Within HSE06@PBE, SbBN2 (space group P-3m1) (+4.5% uniaxial strain along [0001], other dimensions held) is found to have a calculated band gap of 2.37 eV.

Within GW (G0W0@PBE), KMgHBr2 (space group Pmmm, orthorhombic) is found to have a calculated band gap of 6.35 eV.